First-principles data

vdW-DF-C09 predicts that SrCaO2 (R-3m) has a C13 of 65.23 GPa, a C33 of 201.9 GPa, a C44 of 80.83 GPa, a polycrystalline Poisson's ratio ν (Hill average) of 0.226, an aggregate compressional wave velocity VP of 6.889 km/s and a vt (polycrystal) of 4.098 km/s.
GGA-PBEsol gives ScRuZn2 (No. 139) a C13 of 112.9 GPa, a C33 of 184.9 GPa, a C44 of 96.79 GPa, a direction-averaged ωp of 5.031 eV, an in-plane Drude plasma frequency of 5.323 eV and a Drude plasma frequency for light polarized along c of 4.389 eV.
vdW-DF-cx predicts that LaCl2I (R-3m) has a C13 of 9.36 GPa, a C33 of 22.31 GPa, a C44 of 10.01 GPa and a polycrystalline Poisson's ratio ν (Hill average) of 0.336.
GGA-PBEsol gives Ba2Rh (P-3m1) a C13 of 5.02 GPa, a C33 of 13.85 GPa, a C44 of 2.29 GPa, a direction-averaged ωp of 3.094 eV, an in-plane Drude plasma frequency of 3.122 eV and a Drude plasma frequency for light polarized along c of 3.036 eV.
GGA-PBEsol gives YLuV2O8 (No. 82) a C13 of 105.9 GPa, a C33 of 225.8 GPa, a C44 of 58.48 GPa, a polycrystalline Poisson's ratio ν (Hill average) of 0.327, an aggregate compressional wave velocity VP of 6.334 km/s and a vt (polycrystal) of 3.210 km/s.
GGA-PBEsol gives Zr2MoAu (No. 123) a C13 of 121.6 GPa, a C33 of 190.7 GPa, a C44 of 36.52 GPa, a polycrystalline Poisson's ratio ν (Hill average) of 0.381, an aggregate compressional wave velocity VP of 4.435 km/s and a vt (polycrystal) of 1.948 km/s.
GGA-PBEsol predicts that BAlPSb (No. 160) has a C13 of 39.20 GPa, a C33 of 207.2 GPa, a C44 of 45.63 GPa, a polycrystalline Poisson's ratio ν (Hill average) of 0.235, a Vickers hardness predicted by an empirical model of 8.798 GPa and an aggregate compressional wave velocity VP of 6.409 km/s.
GGA-PBEsol predicts that LiAlTe2 (No. 164) has a C13 of 18.55 GPa, a C33 of 58.29 GPa, a C44 of 18.21 GPa, a polycrystalline Poisson's ratio ν (Hill average) of 0.260, an aggregate compressional wave velocity VP of 3.757 km/s and a vt (polycrystal) of 2.140 km/s.
GGA-PBEsol gives SiWCN (No. 156) a C13 of 162.6 GPa, a C33 of 534.7 GPa, a C44 of 84.15 GPa, a direction-averaged ωp of 3.948 eV, an in-plane Drude plasma frequency of 4.369 eV and a Drude plasma frequency for light polarized along c of 2.931 eV.
vdW-DF-C09 predicts that NaLuPo2 (No. 166) has a C13 of 19.26 GPa, a C33 of 43.92 GPa, a C44 of 21.27 GPa, a polycrystalline Poisson's ratio ν (Hill average) of 0.239, an aggregate compressional wave velocity VP of 2.725 km/s and a vt (polycrystal) of 1.596 km/s.
GGA-PBEsol predicts that HfTaMo2 (No. 123) has a C13 of 149.7 GPa, a C33 of 289.4 GPa, a C44 of 39.39 GPa, a direction-averaged ωp of 7.661 eV, an in-plane Drude plasma frequency of 7.696 eV and a Drude plasma frequency for light polarized along c of 7.591 eV.
HISS gives Nb2RuCu (No. 123) a C13 of 206.9 GPa, a C33 of 294.5 GPa, a C44 of 122.7 GPa, a polycrystalline Poisson's ratio ν (Hill average) of 0.377, an aggregate compressional wave velocity VP of 5.574 km/s and a vt (polycrystal) of 2.476 km/s.
r²SCAN predicts that AgCuNi2O4 (P-6m2) has a C13 of 118.2 GPa, a C33 of 468.3 GPa, a C44 of 18.19 GPa, a largest atomic spin magnetic moment of 1.051 μ_B, a polycrystalline Poisson's ratio ν (Hill average) of 0.411 and an aggregate compressional wave velocity VP of 5.584 km/s.
GGA-PBEsol gives ZrNbVN3 (No. 182) a C13 of 172.3 GPa, a C33 of 666.3 GPa, a C44 of 195.2 GPa, a largest atomic spin magnetic moment of 0.180 μ_B, a polycrystalline Poisson's ratio ν (Hill average) of 0.262 and an aggregate compressional wave velocity VP of 8.323 km/s.
GGA-PBEsol gives NbRuGe (No. 187) a C13 of 100.2 GPa, a C33 of 392.4 GPa, a C44 of 69.86 GPa, a direction-averaged ωp of 5.522 eV, an in-plane Drude plasma frequency of 4.797 eV and a Drude plasma frequency for light polarized along c of 6.742 eV.
BLYP predicts that BaCdCu (No. 187) has a C13 of 24.94 GPa, a C33 of 43.97 GPa, a C44 of 14.27 GPa, a polycrystalline Poisson's ratio ν (Hill average) of 0.341, an aggregate compressional wave velocity VP of 3.114 km/s and a vt (polycrystal) of 1.529 km/s.